Computed values

1. scheelite-type CaMoO4, Ge_O, on 1 of 16 sublattice sites: DFT-HSE06 lattice constant c 11.59 Å, mean distance from the doped site to its nearest neighbour 2.009 Å, change in volume per atom 16.86 %
2. Y2Ni4GaGe3 in P-4m2: N12 density of states within about 0.4 eV of the Fermi level 0.604 states/eV per atom
3. Ti2Au2C(10-11) surface in R-3m, 7.9 Å thick: HISS (remark: doubtful: it includes the strain energy of another functional's geometry) surface energy 1.73 J/m2
4. Sc2GeTe(11-20) surface in R3m, 4.0 Å thick: DFT-HSE06 (remark: doubtful: it includes the strain energy of another functional's geometry) surface energy 0.99 J/m2
5. FrNaLiP in Pmn21: DFT-PBEsol volume 28.4 Å³/atom
6. Hf2RuSi2(100) surface in P4/mbm, 15.6 Å thick: DFT-PBEsol density of states within about 0.2 eV of the Fermi level 0.530 states/eV per atom
7. Ti5In2Sb in I4/mmm, (100) surface, 6.2 Å film: WC work function 3.78 eV
8. TaMo7 in R-3m: PET-OMat-S (machine-learned potential) volume 16.1 Å³/atom